First-principles data

Compound & Symmetry & Theory & Theoretical E$_{g}$^dir [eV] \\
\hline
Sr$_{2}$MnSiF$_{2}$ & No. 194 & r2SCAN & 0.49 \\
ZrSe$_{2}$S & No. 11 & HSE06 & 1.41 \\
Bi$_{2}$Ir$_{3}$AsS$_{3}$ & No. 5 & HSE06 & 1.36 \\
Cs$_{2}$HfF$_{6}$ & No. 225 & HSE06 & 9.50 \\